With DD-PBE0 on HSE06 geometries, we obtain for an Y–Zr defect pair (Y_{Al}–Zr_{Al}) in w-AlN (charge -1, spin 1, about Cs symmetry, nucleus: Al with 4 N at 1.86 to 1.94 Å, 3.31 Å from the atom with the most spin) (remark: sensitive to the k-mesh) a ²⁷Al C_Q of 5.79 MHz and a net unpaired spin inside the atomic Voronoi polyhedron of 0.007 electrons.